Computed values

Crystal & Symmetry & Case & Theory & Remark & ΔE relative to the P3m1 ordered structure (38% unlike pairs) [meV per atom] \\
\hline
HfSSe & P3m1 & P3m1 order with 50% unlike pairs & r2SCAN & doubtful: it includes the strain energy of another functional's geometry & -2.475 \\
ordered Cd₀.₅Hg₀.₅Te & P3m1 & P3m1 order with 25% unlike pairs & Stillinger-Weber (force field) & - & 0.000 \\